DFT results

At the r²SCAN+rVV10//rev-vdW-DF2 level, the CH2CO + O → CHCO + OH reaction with all species adsorbed on Ir(111) (remark: the same calculation in rev-vdW-DF2 missed its lab check) shows an activation energy Ea (reference: reactants adsorbed separately) of 1.44 eV.

According to r²SCAN+rVV10//rev-vdW-DF2, the reaction Ti(CH3)CpCl2* + H* → TiCpCl2* + CH4* on Al-terminated γ-TiAl(110) (remark: the same calculation in rev-vdW-DF2 missed its lab check; the barrier may be far too high, as the path may not begin at the reactant's lowest pose; the slab's lower magnetic state isn't used) has an activation energy Ea (reference: reactants adsorbed separately) of 1.59 eV.

At the rev-vdW-DF2 level, adsorbed RuCl2 + adsorbed H → adsorbed RuCl + adsorbed HCl on Al-terminated RuAl(100) (remark: this method missed its lab check; only an estimate, as no saddle converged) shows an activation energy Ea (reference: reactants adsorbed separately) of 1.53 eV.

According to rev-vdW-DF2, the elementary step NH3* + Cl* → NH2* + HCl* on β-Mo2N(001) with mixed Mo/N termination (remark: this method missed its lab check; the program warned about an electronic state; the top lies below the separated reactants or products) has an activation energy Ea (reference: reactants adsorbed separately) of 1.72 eV.

At the r²SCAN+rVV10//rev-vdW-DF2 level, the step from cyclo[C(C(C)(CH2))CCHC(CH2)CHCH]* and O* (initial state) to cyclo[C(C(C)(CH2))CCC(CH2)CHCH]* and OH* (final state) on the Ru(10-15) facet (remark: the same calculation in rev-vdW-DF2 missed its lab check; a lower minimum lies just before the saddle) shows an activation energy Ea (reference: reactants adsorbed separately) of 1.52 eV.

According to optB88-vdW//rev-vdW-DF2, cyclo[C(CHCH)CHCHCHCH](ads) + O(ads) → cyclo[C(CHC)CHCHCHCH](ads) + OH(ads) on Rh(111) (remark: the same calculation in rev-vdW-DF2 missed its lab check) has an activation energy Ea (reference: reactants adsorbed separately) of 1.37 eV.

At the rev-vdW-DF2 level, the reaction Me-amd* + HI* → HMe-amd* + I* on Ni(111) (HMe-amd: N,N'-dimethylacetamidine, Me-amd: N,N'-dimethylacetamidinate) (remark: this method missed its lab check) shows an activation energy Ea (reference: reactants adsorbed separately) of 0.13 eV.

At the r²SCAN+rVV10//rev-vdW-DF2 level, SiF* + H* → HF* + Si* on the Si-terminated IrSi(011) surface (b < a < c) (remark: the same calculation in rev-vdW-DF2 missed its lab check) shows an activation energy Ea (reference: reactants adsorbed separately) of 2.05 eV.